Calculated properties

We ran r²SCAN ΔSCF on r²SCAN+rVV10 geometries on a C atom (bonded to H and 2 C; one of 4 alike) of intact adsorbed benzotriazole on dehydrated amorphous SiO₂ with strained, exposed Si sites and 1.4 free OH/nm² (0.69 nm⁻² coverage) (remark: its lab check passed, but had no case like this; one small patch, and a learned potential made the glass; the surface is metastable, as it has a lower form) and found that its C 1s XPS binding energy referred to the vacuum level of the surface before adsorption and calibrated to a single measured peak is 291.37 eV.
When a C atom (bonded to H, 2 C and Hf; one of 10 alike) of intact adsorbed HfCp2Cl2 on O-precovered Ru(0001) (0.25 ML, hcp sites, 2×2) (0.99 nm⁻² coverage) is calculated with RPBE ΔSCF on r²SCAN+rVV10 geometries (remark: its lab check passed, but had no case like this), the C 1s binding energy (referenced to the Fermi level, calibrated to one measured line) is 284.38 eV.
We ran r²SCAN ΔSCF on r²SCAN+rVV10 geometries on a C atom (bonded to 2 H, C and Ga; one of 3 alike) of intact adsorbed GaEt3 on a-Al₂O₃ with OH coverage of 7.2 nm⁻² (0.90 nm⁻² coverage) (remark: its lab check passed, but had no case like this; one small patch, and a learned potential made the glass; the surface is metastable, as it has a lower form) and found that its C 1s XPS binding energy referred to the vacuum level of the surface before adsorption and calibrated to a single measured peak is 288.33 eV.
When a C atom (bonded to H and 2 O) of intact adsorbed HCOOH on hydroxylated monoclinic HfO2(-111), with 2.3 terminal OH and 2.3 bridging OH per nm² (coverage 0.76 per nm²) is calculated with r²SCAN ΔSCF on r²SCAN+rVV10 geometries (remark: its lab check passed, but had no case like this; at best metastable, as a reacted form is lower; less sure, as electrons probably drifted into a level that the hole pulls down), the C 1s XPS binding energy referred to the vacuum level of the surface before adsorption and calibrated to a single measured peak is 294.43 eV.